Calculated properties

Compound; Symmetry; Case; Theory; Remark; Result; experiment
Zr4Ta2SiC4; C2/m, no. 12; at 2 GPa; r²SCAN; -; "lattice constant a 5.838 Å; lattice constant b 10.05 Å; lattice constant c 5.834 Å; density 8.376 g/cm³; mean distance to the nearest neighbour 2.274 Å; shortest distance from Si to its first shell of neighbours 2.394 Å"; -
BaAgNiAl5; Imm2; -; PET-OMat-S (machine-learned potential); -; volume 19.7 Å³/atom; -
A15 V3Ga; -; spins ferromagnetic; r²SCAN; -; "density of states within about 0.2 eV of the Fermi level 1.224 states/eV per atom; spin polarisation near the Fermi level -27.33 %"; -
ZnIrF6; R-3, no. 148; -; PBEsol; -; "density of states within about 0.2 eV of the Fermi level 0.846 states/eV per atom; spin polarisation near the Fermi level -97.03 %; shear modulus (Hill average) 22.95 GPa; Young's modulus (Hill average) 56.08 GPa; elastic constant C11 54.10 GPa; elastic constant C12 6.37 GPa"; -
HfZrSeO5; Pm, no. 6; -1.5% uniaxial strain along [010], other dimensions held; MVS; doubtful; mean electron effective mass 0.71 m_e; -
Ag3POSe3; Cm, no. 8; -; MACE-MPA-0 (machine-learned potential); -; formation energy -0.38 eV/atom; -
C12H4F4Cl2O2; P-1, no. 2; -; HSE06+D3; -; calculated band gap 2.47 eV; -
Y2NiZn; P21/m, no. 11; -0.8% uniaxial strain along [001]; r²SCAN; -; volume 21.5 Å³/atom; -
AuAg; R-3m, no. 166; -; RPA@r2SCAN; doubtful: it includes the strain energy of another functional's geometry; formation energy -0.04 eV/atom; Ag0.5Au0.5 (alloy, Fm-3m): formation enthalpy -0.95 kcal/mol (solid solution)
Ti2Tl3; Fdd2; +3.6% shear strain between [001] and [010]; PBEsol; -; "density of states within about 0.2 eV of the Fermi level 0.721 states/eV per atom; energy relative to the unstrained cell 3.068 meV/atom; shear stress 1.307 GPa"; -
Fe3CoAl4; P4/mmm, no. 123; at 8 GPa; MACE-MPA-0 (machine-learned potential); -; volume 11.1 Å³/atom; -
NaLiPb2Cl6; R3; -; r²SCAN; -; volume 26.6 Å³/atom; -
CuNiO2; R-3m, no. 166; -; HSE06; -; net magnetic moment 0.25 μB/atom; -
C40 NbSi2; P6222, no. 180; -; LDA; -; "density of states within about 0.2 eV of the Fermi level 0.387 states/eV per atom; energy relative to the P6422 structure 0.00 meV/atom"; -
Ag3HfF7; Cm, no. 8; -1.2% uniaxial strain along [100]; r²SCAN; -; "energy relative to the unstrained cell 0.273 meV/atom; uniaxial stress, positive in tension -0.440 GPa"; -
Bi6S2Te7; C2/m; -4.5% biaxial strain in the (100) plane; evGW0@r2SCAN; -; calculated band gap 1.02 eV; -
Cd2SnS3; Pmmn, no. 59; on the lattice of Pb2SnS3; HSE06; doubtful: a control may not isolate what it is meant to, or may not be quite as described; calculated band gap 1.01 eV; -
Co2Ag2Rh3; Cm, no. 8; -; HSE06; doubtful: the cell isn't fully relaxed; net magnetic moment 1.06 μB/atom; -
alpha-tetrathiafulvalene (C6H4S4); P21/c; at 4 GPa; r2SCAN+D3(BJ); -; calculated smallest direct gap 1.008 eV; -
RnF3; P21/c; on the lattice of XeF3; r2SCAN+D3(BJ); -; mean electron effective mass 1.38 m_e; -
CaMgY2O8; Cm, no. 8; -; MACE-MPA-0 (machine-learned potential); -; formation energy -2.46 eV/atom; -
Mo7Ru; Im-3m; -; PBEsol; -; "density 10.62 g/cm³; mean distance to the nearest neighbour 2.697 Å; lattice constant a 6.229 Å; mean distance from the Mo site to its 8 nearest neighbours 2.697 Å"; -
InSH; Pm, no. 6; +1% uniaxial strain along [001]; r2SCAN+D3(BJ); -; calculated band gap 2.10 eV; -
CoRhNiAg; Cmm2, no. 35; -; PBEsol; -; net magnetic moment 0.76 μB/atom; -